First-principles data

DFT-PBEsol predicts that Li8HfO6 (R-3) (+0.8% biaxial strain in the (0001) plane) has a lattice parameter a of 5.486 Å, a unit-cell parameter c of 15.28 Å, a density of 4.128 g cm⁻³, a ⟨dNN⟩ of 1.935 Å, a minimum first-shell distance around O of 1.888 Å and a longest O–neighbour distance in the first coordination sphere of 2.406 Å.

DFT-PBE predicts that tetragonal CaO2RuTe (#123) has a density of 5.502 g cm⁻³, a ⟨dNN⟩ of 2.337 Å, a lattice parameter a of 4.026 Å, a unit-cell parameter c of 5.601 Å and a mean Te-site bond distance (CN = 6) of 2.831 Å.

MACE-MPA-0 (machine-learned potential) gives TaTiN2 (P-6) (+0.75% biaxial strain in the (0001) plane) a mean atomic volume of 10.8 A^3/atom.

WC predicts that PbMgSSe (R3m) has a mean atomic volume of 29.7 A^3/atom.

DFT-r2SCAN predicts that cubic Al2F2MgN2 (#216) has a hole conductivity effective mass (directional harmonic mean) of 0.863 mₑ.

DFT-PBEsol predicts that a sheet of Hf3S5Se has a calculated bandgap energy of 0.86 eV.

MACE-MPA-0+D3(BJ) (machine-learned potential) predicts that monoclinic As7Ga7InP (#8) has a mean atomic volume of 23.3 A^3/atom.

DFT-PBEsol predicts that tetragonal S2Sb2Te (#139) (remark: doubtful) has a density of states within about 0.2 eV of the Fermi energy of 0.149 states/eV per atom.

revPBE predicts that tetragonal N5Ti4Zr (#87) ((001) biaxial strain, ε = +1%) has a calculated bandgap energy of 0.00 eV.

DFT-PBEsol gives orthorhombic HgMg3S2Se2 (#35) a softest optical mode frequency at q = 0 (negative if unstable) of 41.36 cm-1, a mean high-frequency relative permittivity of 5.648 and a n∞ (orientational average) of 2.377.

DFT-PBE gives tetragonal CuGaLa2 (#123) a density of states within about 0.2 eV of the Fermi energy of 0.943 states/eV per atom and a ⟨vF⟩ of 3.111 10⁵ m/s.

r2SCAN+D3(BJ) predicts that orthorhombic As2InK2Na (#72) has a softest optical mode frequency at q = 0 (negative if unstable) of 73.56 cm-1.

DFT-PBE predicts that cubic CoPd (#221) has a density of 10.17 g cm⁻³, a ⟨dNN⟩ of 2.598 Å, a lattice parameter a of 3.000 Å and a mean Pd-site bond distance (CN = 8) of 2.598 Å.

DFT-PBEsol gives MnRuP2 (P21/m) (-3% biaxial strain in the (100) plane) a mean atomic volume of 11.7 A^3/atom.

DFT (LDA) gives tetragonal CuN2NaV (#115) a calculated bandgap energy of 0.00 eV.

DFT-PBE predicts that zincblende CTa has a N(EF) of 0.352 states/eV per atom and a ⟨vF⟩ of 7.064 10⁵ m/s.